Simulation summary

Within LDA, o-ZrO2 (Pca2₁, polar) ((001) thin film under -3% epitaxial strain, equal biaxial, single-domain, Cartesian 1 along the longest lattice vector, 3 along +P with fluorite as the zero of polarization) (remark: not checked against measurements) is found to have a piezoelectric constant e31 of -0.46 C/m², a piezoelectric constant e32 of -2.04 C/m², a piezoelectric constant e15 of 0.04 C/m² and a piezoelectric constant e24 of 0.97 C/m². Within r2SCAN ΔSCF on r2SCAN+rVV10 geometries, a Cl atom (in Cl2Hf; bonded to Hf; one of 2 alike) of the adsorbed product of the step O-H* + O-HfCl3* → (O)2HfCl2* + HCl (earlier: HfCl4 binds at O-H and loses Cl as HCl) on amorphous SiO2 with a surface OH density of 4.1 nm⁻² (adsorbed at an areal density of 0.69/nm²) (remark: its lab check passed, but had no case like this; one small patch, and a learned potential made the glass; the surface is metastable, as it has a lower form; the product may have lower forms) is found to have a core-level Cl 2p3/2 binding energy (from the vacuum level of the adsorbate-free surface, calibrated to one measured line) of 205.36 eV. Within HSE06, LuAuGe (P63mc) (r²SCAN geometry) is found to have a ballistic conductance per area (across the (0001) plane) of 0.0386 ×10¹⁵ S/m², a ballistic conductance per area (across the (10-10) plane) of 0.0604 ×10¹⁵ S/m², a ballistic conductance per area (across the (11-20) plane) of 0.0625 ×10¹⁵ S/m² and a ballistic conductance per area (across the (10-11) plane) of 0.0573 ×10¹⁵ S/m². Within harmonic transition-state theory on RPBE//rev-vdW-DF2, the reaction Al(CH3)I* → Al(CH3)* + I* on Mo(111) (remark: no saddle, as the path falls straight to the products) is found to have a log10 of the forward rate constant in s⁻¹ (200 °C) of 11.6, a log10 of the forward rate constant in s⁻¹ (300 °C) of 11.7, a log10 of the forward rate constant in s⁻¹ (400 °C) of 11.9 and a log10 of the backward rate constant in s⁻¹ (300 °C, per site at unit coverages) of 7.1. A C atom (in a molecule with no bond to the surface; bonded to 3 H and Si; one of 6 alike) of intact adsorbed SiMe3(NHSiMe3) on amorphous InGaZnO4 with 6.9 OH per nm² (coverage 0.86 per nm²) was studied in r2SCAN+rVV10 (remark: one small patch, and a learned potential made the glass; the surface is metastable, as it has a lower form), where its bond length C-H equals 1.09 Å, its bond length C-Si equals 1.87 Å and its height above the adsorbate-free surface's top heavy atom equals 3.4 Å. Within r²SCAN, substitutional bismuth adjacent to substitutional carbon in diamond cubic silicon (charge -1, Cs but nearly C3v symmetry, local vibrational mode: the 2nd highest of 2) is found to have a share of the mode's kinetic energy (on the defect's C) of 0.80, a share of the mode's kinetic energy (on a Si 1.90 Å from the defect's C) of 0.11, a share of the mode's kinetic energy (on a Si 1.88 Å from the defect's C, the higher in share of 2 such) of 0.04, a share of the mode's kinetic energy (on a Si 1.88 Å from the defect's C, the lower in share of 2 such) of 0.04 and an angle of the motion from a ⟨111⟩ direction (for the defect's C) of 21 degrees. Within scalar-relativistic CCSD(T), a pair of neutral O and Xe atoms in vacuum (zero of energy at infinitely separated atoms, lowest electronic state obtained) (remark: not checked against measurements) is found to have an interaction energy (1.1 Å apart) of 43.77 eV, an interaction energy (1.2 Å apart) of 25.55 eV, an interaction energy (1.3 Å apart) of 14.56 eV, an interaction energy (1.4 Å apart) of 8.066 eV, an interaction energy (1.5 Å apart) of 4.313 eV and an interaction energy (1.6 Å apart) of 2.222 eV. A surface Ru atom (bonded to 9 Ru, and to Cl of the adsorbate; level with the adsorbate-free surface's top heavy atom; one of 2 alike) beside intact adsorbed HfCl4 on bare Ru(0001) (coverage 0.99 per nm²) was studied in r2SCAN+rVV10, where its shortest bond length Ru-Ru equals 2.61 Å, its longest bond length Ru-Ru equals 2.74 Å and its bond length Ru-Cl (to the adsorbate) equals 2.46 Å. Within ωB97M-V//PBE0-D3(BJ), the gas-phase reaction Si3H8 + HF → SiH2(SiH3)F + SiH4 (remark: not checked against measurements; the barrier from the reactants' complex may be much higher) is found to have an activation enthalpy at 298 K (one step, from separated reactants) of 143.1 kJ/mol, a Gibbs energy of activation at 298 K and 1 bar (one step, from separated reactants) of 184 kJ/mol, a Gibbs energy of activation at 500 K and 1 bar (one step, from separated reactants) of 212 kJ/mol and a Gibbs energy of activation at 700 K and 1 bar (one step, from separated reactants) of 240 kJ/mol. the gas-phase dissociation CMe4 → tBu + CH3 (parent molecule: neopentane) was studied in ωB97M-V//ωB97X-D3(BJ) (remark: not checked against measurements), where its bond dissociation energy at 0 K equals 3.66 eV. the asymmetric 40.5° grain boundary (5 -14 3)/(-5 -13 6) (Σ23) in fluorite CoSi2 was studied in r2SCAN + Landauer transport (remark: this method missed its lab check on pure metals' clean boundaries; a lower structure may exist; may depend on the cell's size), where its specific resistance equals 2.39 fΩ m², its mean electron reflection probability (incident from the (5 -14 3) grain) equals 65.5 %, its mean electron reflection probability (incident from the (-5 -13 6) grain) equals 66.0 % and its Landauer conductance per area equals 0.2749 ×10¹⁵ S/m². Within PBEsol ΔSCF on r2SCAN+rVV10 geometries, a Si atom (in Cl5Si2; bonded to 2 Cl and Si, and to N of the surface) of the adsorbed product of the step N-H* + Si2Cl6 → N-Si(SiCl3)Cl2* + HCl (SiCl3 = trichlorosilyl) on Si3N4(0001) (β phase, NH2: 6.0 nm⁻², NH: 6.0 nm⁻²) (adsorbed at an areal density of 0.67/nm²) (remark: not checked against measurements; the product may have lower forms) is found to have a core-level Si 2p3/2 binding-energy shift (relative to Si bonded to 3 Cl and Si in gaseous Si2Cl6) of -2.59 eV. BH2N(C(CH3)(NCH3))(CH3)/Co(0001) was studied in r2SCAN+rVV10//rev-vdW-DF2 (remark: the same calculation in rev-vdW-DF2 missed its lab check), where its adsorption energy (negative if bound) equals -2.73 eV and its formation energy (against BH3(g), NH3(g), CH4(g) and H2(g)) equals 1.05 eV. single Mg atom on freestanding pristine monolayer GaS (at the saddle point for penetration through the sheet) was studied in r2SCAN+rVV10, where its distance from the sheet's mid-plane equals 0.08 Å, its Bader charge of Mg equals 1.58 e, its Hirshfeld moment of Mg equals 0.01 μB, its net spin moment equals 0 μB, its shortest Mg-S distance equals 2.37 Å and its shortest Mg-Ga distance equals 2.65 Å. Within r2SCAN+rVV10, one H2 molecule in amorphous Al2O3 (at one cell's bottleneck, in a ring of 6 Al and 6 O atoms, centred 1.62 Å from the nearest atom of the undisturbed glass, closest contact H to Al 1.91 Å) (remark: a learned potential made the glass) is found to have a length of the hop over the barrier of 4.7 Å, a largest net move of an atom of the glass in the hop over the barrier of 0.2 Å, a barrier of that single hop from its shallower side (at coarser settings) of 0.37 eV and a barrier of that single hop from its deeper side (at coarser settings) of 2.03 eV. Within PBE0-D3(BJ), the gas-phase reaction Nb2Br10 → 2 NbBr5 (remark: not checked against measurements) is found to have a dissociation enthalpy at 298 K of 55.1 kJ/mol and a reaction entropy at 298 K and 1 bar of 194 J/(mol K). Within r2SCAN+rVV10, one He atom in amorphous Ta2O5 (at one cell's lowest site, centred 2.79 Å from the nearest atom of the undisturbed glass, closest contact He to O 2.80 Å) (remark: not checked against measurements; a learned potential made the glass) is found to have a solution energy (from the free gas, negative if bound) of -0.03 eV and a zero-point correction to the solution energy of 0.02 eV. Within DD-RSH-CAM, an aluminum-on-silicon substitution in zirconium silicate (I41/amd) (remark: a lower state may be missing; the carriers may be the host's own; a charge may not be stable; a further charge may be stable; this method missed its lab check) is found to have a highest stable charge of 1 e. Al6Re (Cmcm) ((100) top surface, current in that plane and perpendicular to [010], single crystal with fully diffuse surfaces) was studied in r2SCAN + a Boltzmann size-effect model (remark: not checked against measurements; its bulk resistivity comes from a calculation that missed its lab check), where its thin-film resistivity at 295 K (5 nm thick) equals 59.2 μΩ cm, its thin-film resistivity at 295 K (10 nm thick) equals 50.4 μΩ cm and its thin-film resistivity at 295 K (20 nm thick) equals 45.8 μΩ cm. A fluorine-on-oxygen substitution adjacent to a nitrogen-on-oxygen substitution in wurtzite zinc oxide (P63mc) (charge +1, spin 1/2, about Cs symmetry, nucleus: Zn with 1 N at 1.94 Å and 3 O at 1.98 to 1.99 Å, 1.94 Å from the atom with the most spin) was studied in r2SCAN on HSE06 geometries, where its quadrupole coupling eQVzz/h of ⁶⁷Zn equals -14.2 MHz and its net spin on the atom (in its Voronoi cell) equals 0.017 electrons. Within r²SCAN, fcc Cu(110) slab with a clean, flat surface (p(1×1) cell) is found to have a relaxation of the top interlayer spacing (negative if it contracts) of -10.4 %. Within PBEsol ΔSCF on r2SCAN+rVV10 geometries, a C atom (in C2H6N; bonded to 3 H and N; one of 2 alike) of the adsorbed product of the step SiMe3(NMe2) → SiMe3* + NMe2* on In2O3(111) (bixbyite, clean surface) (adsorbed at an areal density of 0.56/nm²) (remark: its lab check passed, but had no case like this; the product may have lower forms) is found to have a core-level C 1s binding energy (from the vacuum level of the adsorbate-free surface, calibrated to one measured line) of 290.37 eV. Within PBE0-D3(BJ)//ωB97X-D3(BJ), gaseous Ir(CO) (name: carbonyliridium) (remark: not checked against measurements; includes a large, rough spin-orbit shift) is found to have a vertical electron affinity of 1.05 eV, an adiabatic electron affinity of 1.19 eV and an anion vertical detachment energy of 1.24 eV. Within ωB97X-D3(BJ), gaseous W(CO)5(NCMe)⁺ (doublet, cation of: (acetonitrile)pentacarbonyltungsten) is found to have a shortest W-C distance (center to ligand) of 2.064 Å, a longest W-C distance (center to ligand) of 2.099 Å, a W-N distance of 2.171 Å, a smallest C-W-C angle of 84 degrees, a largest C-W-C angle of 180 degrees and a smallest C-W-N angle of 90 degrees. electron-impact cracking of CoFCl2 gas to CoFCl⁺ + Cl + 2e⁻ was studied in ωB97M-V//ωB97X-D3(BJ) (remark: not checked against measurements), where its thermochemical threshold energy at 0 K equals 12.72 eV. Within r2SCAN+rVV10, a N vacancy at the 180° domain wall on (21-30) in wurtzite AlN (inversion domain boundary (IDB*) stepping via migration of its kinks, kink spacing 2½ cells, +4% biaxial strain normal to the polar axis, q = +1, 83 Å² of wall per defect) (remark: not checked against measurements; uncorrected for its images' field, which can attract the wall) is found to have a binding energy to the wall (positive if they attract) of 0.160 eV and a size of its energy difference between the two domains of 0.000 eV. A titanium-on-hafnium substitution adjacent to a nitrogen interstitial defect in m-hafnium oxide (C1-symmetric defect at the 3-fold O site, q = -1) was studied in RPBE at r2SCAN's lattice (remark: the structure may be metastable in r2SCAN), where its bond length N-O (at the defect) equals 1.471 Å. Within ωB97M-V//ωB97X-D3(BJ), gaseous HfF4(SMe2) (name: (dimethyl sulfide)tetrafluorohafnium) is found to have a S 3p share of the extra electron's orbital in the fragmented anion of 75 %, a C 2p share of the extra electron's orbital in the fragmented anion of 15 % and a root-mean-square radius of the extra electron's orbital in the fragmented anion of 2.0 Å. Within PBE0-D3(BJ)//ωB97X-D3(BJ), the reaction V(SiH3)Cl3(g) + e⁻ → V(SiH3)Cl2⁻(g) + Cl(g) (remark: not checked against measurements) is found to have a thermochemical threshold energy at 0 K of 0.69 eV. the oxidation of the Si–H bond in the silicon cluster model Si(SiH3)(OH)2–H by peracetic acid in water (explicit solvation by 3 further H2O, 1 mol/L etchant, a pathway other than the lowest identified, oxidation proceeding in one step) was studied in ωB97M-V/C-PCM//B3LYP-D4 (remark: this method missed its lab check; probably too high, as this functional overestimates saddles with a long O-O bond), where its Gibbs energy barrier at 25 °C (largest rise from the reactants or any minimum reached first) equals 125.3 kJ/mol. The reaction O-H* + MoO2Cl2 → O-MoO2Cl* + HCl at a full inhibitor layer of bis(dimethylamino)dimethylsilane (bound by SiMe2(NMe2)2 + H* → SiC4H12N* + C2H7N; 2.0 per nm²), less one molecule per cell, on OH-terminated amorphous TiO2 (4.1 OH nm⁻²) (1.46 nm² periodic slab model) was studied in HSE06-D3(BJ)//r2SCAN+rVV10 (remark: not checked against measurements; one patch of a glass that a learned potential made), where its transition-state energy (relative to the separated reactants) equals -0.33 eV, its activation barrier (from the adsorbed state) equals 0.87 eV, its shift of the transition-state energy by the inhibitor (inhibited less uninhibited surface, each at its best site) equals 0.73 eV, its reaction energy (from the separated reactants to the adsorbed products) equals -0.99 eV and its reaction energy (from the separated reactants to the separated products) equals -0.57 eV. Within DD-RSH-CAM, a ruthenium interstitial defect in tellurantimony (antimony telluride) (remark: an unsure finite-size correction; a lower state may be missing; spin-orbit coupling matters here, and is left out; less sure for a partly filled d or f shell; this method missed its lab check) is found to have a transition level above valence band (+1/0) of 0.12 eV and a transition level below conduction band (+1/0) of 0.16 eV.